Calculated properties

GGA-PBEsol gives CoPd2Ni3 in C2, No. 5 (-3% uniaxial deformation along [001]) a unit-cell edge length a of 7.717 Å, a b lattice parameter of 4.543 Å, a lattice constant c of 4.718 Å, a crystal density of 10.42 g/cm³, a ⟨dNN⟩ of 2.472 Å and a shortest Ni nearest-neighbour distance of 2.448 Å.
HSEsol+SOC gives ordered Ga0.5Al0.5Sb in P-4m2, No. 115 a theoretical bandgap of 0.7 eV.
GGA-PBEsol predicts that Ru2Cu in P4/mmm (remark: doubtful: it includes the strain energy of another functional's geometry) has an E_f of 1.2 eV/atom.
GGA-PBE gives Ti12In2TlSn in P-6m2, No. 187 (+2.25% uniaxial deformation along [0001]) (remark: doubtful: it includes the strain energy of another functional's geometry) an energy relative to the unstrained structure of -1.204 meV atom⁻¹.
MACE-MPA-0 (machine-learned potential) predicts that K2Zn3N2Te in P6/mmm, No. 191 has a K0 of 38 GPa.
HSE06@PBE gives orthorhombic Sb2Se3 in Pnma (+3% biaxial strain in the (100) plane, other dimensions held) a theoretical bandgap of 1.4 eV. Experimentally, unstrained Sb2Se3 (Pnma) has a band gap of 1.2 eV (300 K).
GGA-PBEsol gives Mo4FeNiB4 in C2/m, No. 12 an average nearest-neighbor distance at the 15-coordinate Mo site of 2.604 Å.
HSE06@PBE gives ordered Ga0.5Al0.5N in Pmn21, No. 31 a theoretical bandgap of 4.0 eV.